LAK on r2SCAN geometries predicts that Zn2SnO4 (P4122) doped to 1.5×10²¹ cm⁻³ with Si on the Sn sublattice (12.5% of sites) (periodic array of neutral dopants, at the undoped r2SCAN lattice, no spin-orbit coupling) (remark: not checked against measurements) has an electron–dopant scattering potential (rms matrix element × cell volume) for states 0.81 Å⁻¹ apart and 1.69 eV from the band edge of 38 eV Å³.

r²SCAN gives yttrium-doped β-Ga2O3 (C2/m) at a doping level of 6.3×10²⁰ cm⁻³ (1.67% of the gallium sites) (periodic array of neutral dopants, site beside 6 O, at the undoped r2SCAN lattice, no spin-orbit coupling) (remark: not checked against measurements) an electron–dopant scattering potential (rms matrix element × cell volume) for states 0.56 Å⁻¹ apart and 0.92 eV from the band edge of 27 eV Å³.

r2SCAN on r2SCAN+rVV10 geometries predicts that tellurium-doped 2H-WSe2 (P63/mmc) at a doping level of 6.7×10²⁰ atoms/cm³ (2.08% Se-site substitution) (bulk layered crystal, periodic array of neutral dopants, at the undoped r2SCAN+rVV10 lattice, no spin-orbit coupling) (remark: not checked against measurements) has an electron–dopant scattering potential (rms matrix element × cell volume) for states 0.64 Å⁻¹ apart and 0.01 eV from the band edge of 15 eV Å³.

TASK on r2SCAN geometries predicts that Se-doped AlAs (F-43m, 3.4×10²⁰ cm⁻³, 1.56% of As sites substituted) (periodic array of neutral dopants, at the undoped r2SCAN lattice, no spin-orbit coupling) (remark: not checked against measurements) has an electron–dopant scattering potential (rms matrix element × cell volume) for states 1.11 Å⁻¹ apart and 0.00 eV from the band edge of 87 eV Å³.

HSE06 on r2SCAN geometries predicts that InP (F-43m) with Sc on 3.12% of the In sites (6.1×10²⁰ cm⁻³) (periodic array of neutral dopants, at the undoped r2SCAN+rVV10 lattice, no spin-orbit coupling) (remark: not checked against measurements) has an electron–dopant scattering potential (rms matrix element × cell volume) for states 0.93 Å⁻¹ apart and 0.90 eV from the band edge of 88 eV Å³.

HSE06 on r2SCAN geometries gives Se-doped BAs (F-43m, 5.7×10²⁰ cm⁻³, 1.56% of As sites substituted) (periodic array of neutral dopants, at the undoped r2SCAN lattice, no spin-orbit coupling) (remark: not checked against measurements) an electron–dopant scattering potential (rms matrix element × cell volume) for states 0.66 Å⁻¹ apart and 0.01 eV from the band edge of 2 eV Å³.

TASK on r2SCAN geometries gives R-3c α-Ga2O3 with 1.56% Zr_Ga (Zr concentration 6.5×10²⁰ cm⁻³) (periodic array of neutral dopants, at the undoped r2SCAN lattice, no spin-orbit coupling) (remark: not checked against measurements) an electron–dopant scattering potential (rms matrix element × cell volume) for states 0.59 Å⁻¹ apart and 1.04 eV from the band edge of 29 eV Å³.

r²SCAN gives lead-doped SnO2 (P42/mnm) with [Pb_Sn] = 5.7×10²⁰ cm⁻³ (2.08% of that sublattice) (periodic array of neutral dopants, at the undoped r2SCAN lattice, no spin-orbit coupling) (remark: not checked against measurements) an electron–dopant scattering potential (rms matrix element × cell volume) for states 0.57 Å⁻¹ apart and 1.07 eV from the band edge of 170 eV Å³.

r²SCAN gives Zn-site-doped InGaZnO4 (R3m, Zr/(Zr + Zn) = 4 at.%, N_Zr = 4.9×10²⁰ cm⁻³) (crystal with Ga and Zn in separate layers, periodic array of neutral dopants, at the undoped r2SCAN lattice, no spin-orbit coupling) (remark: not checked against measurements) an electron–dopant scattering potential (rms matrix element × cell volume) for states 0.50 Å⁻¹ apart and 0.80 eV from the band edge of 52 eV Å³.

HSE06 on r2SCAN geometries gives wurtzite-structure CdSe (P6₃mc) with an Br concentration of 1.1×10²¹ cm⁻³, i.e. 6.25% of the Se replaced (periodic array of neutral dopants, at the undoped r2SCAN+rVV10 lattice, no spin-orbit coupling) (remark: not checked against measurements) an electron–dopant scattering potential (rms matrix element × cell volume) for states 0.45 Å⁻¹ apart and 0.98 eV from the band edge of 37 eV Å³.

r²SCAN gives rutile GeO2:Si (P42/mnm) with Si_Ge on 4.17% of Ge sites, 1.5×10²¹ cm⁻³ (periodic array of neutral dopants, at the undoped r2SCAN lattice, no spin-orbit coupling) (remark: not checked against measurements) an electron–dopant scattering potential (rms matrix element × cell volume) for states 0.73 Å⁻¹ apart and 1.54 eV from the band edge of 39 eV Å³.

TASK on r2SCAN geometries predicts that Ge-doped BAs (F-43m, 5.7×10²⁰ cm⁻³, 1.56% of B sites substituted) (periodic array of neutral dopants, at the undoped r2SCAN lattice, no spin-orbit coupling) (remark: not checked against measurements) has an electron–dopant scattering potential (rms matrix element × cell volume) for states 0.66 Å⁻¹ apart and 0.01 eV from the band edge of 14 eV Å³.

HSE06 on r2SCAN geometries predicts that Sb-doped InAs (F-43m, 5.6×10²⁰ cm⁻³, 3.12% of As sites substituted) (periodic array of neutral dopants, at the undoped r2SCAN+rVV10 lattice, no spin-orbit coupling) (remark: not checked against measurements) has an electron–dopant scattering potential (rms matrix element × cell volume) for states 0.90 Å⁻¹ apart and 1.27 eV from the band edge of 62 eV Å³.

HSE06 on r2SCAN geometries predicts that wurtzite CdS (P63mc) with In on 2.78% of the Cd sites (5.5×10²⁰ cm⁻³) (periodic array of neutral dopants, at the undoped r2SCAN+rVV10 lattice, no spin-orbit coupling) (remark: not checked against measurements) has an electron–dopant scattering potential (rms matrix element × cell volume) for states 0.47 Å⁻¹ apart and 0.85 eV from the band edge of 200 eV Å³.

LAK on r2SCAN geometries gives cubic In2O3 (space group Ia-3) in which Ta replaces 1.56% of the In atoms (4.8×10²⁰ cm⁻³) (periodic array of neutral dopants, site beside 6 O, at the undoped r2SCAN lattice, site symmetry 2, no spin-orbit coupling) (remark: not checked against measurements; another form is close in energy, and other methods may prefer it) an electron–dopant scattering potential (rms matrix element × cell volume) for states 0.54 Å⁻¹ apart and 0.99 eV from the band edge of 41 eV Å³.

HSE06 on r2SCAN+rVV10 geometries gives tellurium-doped 2H-WS2 (P63/mmc) at a doping concentration of 2.3×10²¹ cm⁻³ (6.25% of S sites) (bulk layered crystal, periodic array of neutral dopants, at the undoped r2SCAN+rVV10 lattice, no spin-orbit coupling) (remark: not checked against measurements) an electron–dopant scattering potential (rms matrix element × cell volume) for states 1.14 Å⁻¹ apart and 0.01 eV from the band edge of 19 eV Å³.